Computed values

| Crystal | Symmetry | Functional | Result |
|---|---|---|---|
| C20H16N4O16Pr2 | P-1 | r2SCAN+rVV10 shifted to the HSE06 gap | refractive index in the long-wavelength limit 1.79; high-frequency relative permittivity 3.22; refractive index n (λ = 589 nm) 1.84; static electronic birefringence 0.351; birefringence at 589 nm 0.408; Abbe no. 21 |
| Rb₄HgBi₂ | R3̄m, #166 | r2SCAN shifted to the HSE06 gap with spin–orbit coupling | refractive index in the long-wavelength limit 2.59; high-frequency relative permittivity 6.73; refractive index n (λ = 589 nm) 3.23; static electronic birefringence 0.802; birefringence at 589 nm 1.877; photon energy hν at the 1 per micron onset of direct absorption 1.12 eV |